Computed values

Calculations on decomposition of adsorbed Al(CH$_3$)Br$_2$ to adsorbed AlBr$_2$ and adsorbed CH$_3$ on the Mo(321) surface with RPBE//rev-vdW-DF2 (remark: only an estimate, as no saddle converged; a reactant or product has no intact minimum) yield an energy of the transition state relative to the gas-phase reactant of -0.35 eV.
With RPBE//rev-vdW-DF2, we obtain for the reaction Ru(C6H6)(chd)* → Ru(C6H6)* + chd* on Ru(0001) precovered with 7.5 O per nm² (1.59 nm² cell, chd: 1,3-cyclohexadiene) an energy of the transition state relative to the gas-phase reactant of 4.37 eV.
Calculations on the elementary step SiCl$_4$* + * → SiCl$_3$* + Cl* on Rh(211) with RPBE//rev-vdW-DF2 (remark: the saddle is mainly another motion than the bond's breaking; further bonds break past the saddle) yield an energy of the transition state relative to the gas-phase reactant of 0.43 eV.